CuSi₂P₃ in Cc / r2SCAN / energy spacing of the two uppermost valence bands 0.20 eV
BaHfSi₂O₇ in C2 / r2SCAN / energy spacing of the two uppermost valence bands 0.02 eV
I₂Cl in C2 / r2SCAN+rVV10 / energy spacing of the two uppermost valence bands 0.00 eV
SrAgAsO₄ in Imma / r2SCAN / energy spacing of the two uppermost valence bands 0.52 eV
C₁₂H₇Br₂N in P2₁ / r2SCAN+rVV10 / energy spacing of the two uppermost valence bands 0.00 eV
Rb₃PaO₄ in Cmmm / r2SCAN / energy spacing of the two uppermost valence bands 0.58 eV
Ca₂CdAsP in Cmc2₁ / r2SCAN+rVV10 / energy spacing of the two uppermost valence bands 0.07 eV
C₁₄H₁₁N₂O₁₁Tb in P-1 / r2SCAN+rVV10 / energy spacing of the two uppermost valence bands 0.02 eV